| crystal | space group | system | functional | remark | result |
|---|---|---|---|---|---|
| wurtzite BeO | P63mc | Ni migration by the vacancy mechanism, path: the lowest for long-range travel within one plane, on Be's site, paired with a vacancy of Be, charge -2 | r²SCAN | a rival form or path lies close; not checked against measurements | pressure derivative of the migration barrier, dE_m/dP 1.5 Å^3 |
| CaF2 | Fm-3m | Ga migration by the vacancy mechanism, path: the lowest for long-range travel, on Ca's site, paired with a vacancy of Ca, charge -1 | GGA-PBEsol | a rival form or path lies close; not checked against measurements | pressure derivative of the migration barrier, dE_m/dP 8.9 Å^3; lowest slope of migration energy vs. tensile biaxial strain in the (001) plane among hop orientations -120 meV/%; highest slope of migration energy vs. tensile biaxial strain in the (001) plane among hop orientations 26 meV/%; min. dE_m/dε over orientations (uniaxial stress ∥ [110], tensile ε > 0) -89 meV/%; largest (most positive) strain coefficient of the migration energy among orientations, under uniaxial tension along [110] 102 meV/% |
| bixbyite Y2O3 | - | hafnium–vacancy pair moving on the yttrium sublattice, path: the lowest for long-range travel, charge -2 | HSE | a rival form or path lies close; not checked against measurements | pressure derivative of the migration barrier, dE_m/dP 7.5 Å^3; lowest slope of migration energy vs. tensile biaxial strain in the (001) plane among hop orientations -277 meV/%; highest slope of migration energy vs. tensile biaxial strain in the (001) plane among hop orientations 59 meV/%; min. dE_m/dε over orientations (uniaxial stress ∥ [110], tensile ε > 0) -153 meV/%; largest (most positive) strain coefficient of the migration energy among orientations, under uniaxial tension along [110] 48 meV/% |
| cubic Sc2O3 | Ia-3 | K_i migration, path: the lowest for long-range travel, charge +1 | HSE | a rival form or path lies close; not checked against measurements | pressure derivative of the migration barrier, dE_m/dP 5.6 Å^3; lowest slope of migration energy vs. tensile biaxial strain in the (001) plane among hop orientations -174 meV/%; highest slope of migration energy vs. tensile biaxial strain in the (001) plane among hop orientations 12 meV/%; min. dE_m/dε over orientations (uniaxial stress ∥ [110], tensile ε > 0) -96 meV/%; largest (most positive) strain coefficient of the migration energy among orientations, under uniaxial tension along [110] 31 meV/% |
| zinc-blende InP | - | scandium–vacancy pair moving on the indium sublattice, path: the lowest for long-range travel, charge -3 | r²SCAN | a rival form or path lies close; this method missed its lab check | pressure derivative of the migration barrier, dE_m/dP -0.2 Å^3; lowest slope of migration energy vs. tensile biaxial strain in the (001) plane among hop orientations -40 meV/%; highest slope of migration energy vs. tensile biaxial strain in the (001) plane among hop orientations 76 meV/%; min. dE_m/dε over orientations (uniaxial stress ∥ [110], tensile ε > 0) -26 meV/%; largest (most positive) strain coefficient of the migration energy among orientations, under uniaxial tension along [110] 63 meV/% |